Simulation summary

r2SCAN+rVV10 run on C10H11BrN4 (space group P-1) finished: elastic constant (C44) = 9.1 GPa, elastic constant (C55) = 4.5 GPa, elastic constant (C66) = 5.0 GPa, elastic constant (C14) = 0.2 GPa, elastic constant (C15) = -1.7 GPa, elastic constant (C16) = -1.4 GPa
HSE06 run on Ag2PbMnBr8 (space group P2/m) finished: sizes of the largest moments within atomic spheres (Mn) = 4.51 μB, sizes of the largest moments within atomic spheres (Ag) = 0.23 μB, sizes of the largest moments within atomic spheres (Br) = 0.21 μB
r2SCAN+rVV10 run on CuZnCl4 (space group P-1) finished: nearest neighbours (Cu–Cl) = 2.29 Å, nearest neighbours (Zn–Cl) = 2.37 Å
r2SCAN+U+rVV10 run on K2CoI4 (space group P21/m) finished: hole mass (along b) = 1.3 m_e, hole mass (at 4° from the normal to the bc plane) = 3.5 m_e, hole mass (at 4° from c) = 8.4 m_e
r2SCAN run on Co5Ge2 (space group P63cm) finished: magnetic moment = 0.91 μB per atom
r2SCAN run on In (space group R-3m) finished: elastic constant (C11) = 51.0 GPa, elastic constant (C12) = 29.1 GPa, elastic constant (C13) = 34.1 GPa, elastic constant (C33) = 73.5 GPa, elastic constant (C44) = 25.2 GPa, elastic constant (C14) = 12.2 GPa
HSE06 run on RbMnPaO5 (space group Cc) finished: theoretical band gap = 2.21 eV
r2SCAN+rVV10 shifted to the HSE06 gap run on Rb2CdSnBr6 (space group R-3) finished: refractive index at 589 nm (across c) = 2.21, refractive index at 589 nm (along c) = 2.15
r2SCAN+rVV10 run on Sn3AsS6 (space group P21/m) finished: theoretical band gap with spin-orbit coupling = 0.00 eV
r2SCAN run on MoPt6Al (space group P4/mmm) finished: resistivity times mean free path along worst axis = 27.2 ×10⁻¹⁶ Ω m², spin polarisation of current = 49 %
HSE06 run on Ba2NiC2 (space group P-3m1) finished: theoretical band gap = 0.00 eV
r2SCAN+rVV10 run on La4SnSbSe2 (space group P2/m) finished: shear modulus = 34.4 GPa, Young's modulus = 86.9 GPa, Poisson ratio = 0.26, density = 6.24 g/cm³, hydrostatic bulk modulus = 61.0 GPa, universal anisotropy index = 1.6
r2SCAN run on La5Cu4AuAl15 (space group I4mm) finished: shear modulus = 56.8 GPa, Young's modulus = 140 GPa, Poisson ratio = 0.23, density = 5.19 g/cm³, hydrostatic bulk modulus = 86.9 GPa, universal anisotropy index = 0.32
r2SCAN run on Pb2HgNpO8 (space group Cmmm) finished: electrons per atom (filled shells, Np 6d) = 1.6, band centre from the valence band top (filled shells, Np 6d) = -3.63 eV, electrons per atom (filled shells, Np 5f) = 3.6, band centre from the valence band top (filled shells, Np 5f) = -1.58 eV, electrons per atom (filled shells, O 2p) = 4.7, band centre from the valence band top (filled shells, O 2p) = -2.48 eV
r2SCAN+U+rVV10 run on CsCdTiCl6 (space group C2) finished: electrons per atom (filled shells, Cs 5p) = 6.0, band centre from the valence band top (filled shells, Cs 5p) = -7.39 eV, electrons per atom (filled shells, Cd 4d) = 10, band centre from the valence band top (filled shells, Cd 4d) = -7.81 eV, electrons per atom (filled shells, Ti 3d) = 2.4, band centre from the valence band top (filled shells, Ti 3d) = -2.38 eV
r2SCAN run on Y5Pt2Ag (space group I4/mcm) finished: plasma frequency = 2.22 eV, rms Fermi velocity = 2.36 ×10⁵ m/s, resistivity times mean free path = 25.8 ×10⁻¹⁶ Ω m², lowest plasma frequency = 2.17 eV, highest plasma frequency = 2.32 eV, resistivity times mean free path along best axis = 24.0 ×10⁻¹⁶ Ω m²